First-principles data

Formula  Symmetry  Method  Bulk modulus B$_{0}$ [GPa]
Ru2IrO6  P321  DFT-r2SCAN  250